Calculated properties

formula & space group & case & method & result \\
\hline
BAl3P2Sb2 & Cm & - & BEEF-vdW & mean atomic volume 22.5 Å³/atom \\
orthorhombic Al$_2$ZnAgSr & Imm2, orthorhombic & - & PBEsol & bulk elastic modulus 61 GPa \\
rhombohedral LaBN$_2$ & R-3m, rhombohedral & - & PBEsol & bulk elastic modulus 107 GPa \\
orthorhombic Pd$_2$LaLi$_2$ & Fmmm, orthorhombic & - & r2SCAN+SOC & mean atomic volume 19.6 Å³/atom \\
tetragonal PtMgSrGe$_2$ & I-4m2, tetragonal & - & HSE12 & bulk elastic modulus 80 GPa \\
hexagonal InNi$_3$ & P6$_3$/mmc, hexagonal & (11-20) biaxial strain, ε$_∥$ = +4.5%, ε$_⊥$ = 0 & PBEsol & electronic DOS in a window of about ±0.2 eV centered on the Fermi energy 1.165 states/eV per atom; spin polarization near the Fermi level -47.42 %; highest spin moment of any atom 0.229 μB; strain energy 55.87 meV per atom; ⟨σ$_∥$⟩ (tension positive) 14.10 GPa \\
NbInSn & Cmcm & on the lattice of ZrInSn & r2SCAN & calculated E$_{gap}$ 0.00 eV \\
hexagonal ordered V$_2$CS$_{0.5}$Se$_{0.5}$ & P-6m2, hexagonal & - & r2SCAN+SOC & mean atomic volume 11.7 Å³/atom \\